DFT results

polar o-phase (Pca21) Hf0.5Zr0.5O2 (010) film with 6 layers of metal ions and vacuum on both sides, polar axis c, Hf and Zr in alternate planes, 2×1 cell, bare, doped with 2 Gd for Hf and 1 O vacancy per 53 Å² cell, dopants in the second cation layer by r²SCAN+rVV10 (remark: this method missed its lab check; includes a move of the O vacancy to the surface; the doped film is only metastable with the dopants in the middle; includes a rearrangement of a face with the dopants in the middle) → segregation energy from the film's middle (negative if favorable) 0.076 eV per Gd